crystal  space group  theory  result
CaMg₄Ir  Pmma  r2SCAN meta-GGA  width of the hyperbolic range of photon energy 0.00 eV; chroma C* 8; lightness L* 81; redness a* 5; yellowness b* 6; least plasma energy over polarisations 3.09 eV
Cu₂GeSeS₂(011) surface  Imm2  r2SCAN meta-GGA  surface energy 0.41 J/m2
Mo₃Al₂GeSi₃  C2  r²SCAN+rVV10  shear modulus 144 GPa; Young's modulus 347 GPa
TiCrAs₂  P3̄m1  r2SCAN meta-GGA  largest atomic moment 2.89 μB; magnetisation 0.00 T; size of the spin polarisation at Fermi level 0.00 %; lead of parallel spins over the best other order -35 meV per magnetic atom
Ag₂CdSiTe₃S  Cm  r²SCAN with independent particles and HSE06's gap, at long wavelengths  long-wave birefringence by independent particles 0.134; long-wave refractive index by independent particles 2.81
Nb₂RuAl₃  P6₃/mmc  r2SCAN meta-GGA  phonon-limited resistivity at 300 K along the best direction in r2SCAN 37.52 μΩ cm; ratio of the highest to the lowest resistivity by direction in r2SCAN 1.43; phonon-limited resistivity at 77 K by Ziman's formula 6.81 μΩ cm; rise of the phonon-limited resistivity with temperature at 300 K in r2SCAN 0.371 % per K; Drude lifetime of the electrons at 300 K in r2SCAN 8.8 fs; plasma energy in r2SCAN 3.45 eV
Ba3GaO  Pm-3m  r²SCAN+rVV10, from the optical spectrum  plasma energy of the free electrons 2.91 eV
Ba3Sr4O7  Immm  HSE06 hybrid DFT  energy of formation -2.64 eV/atom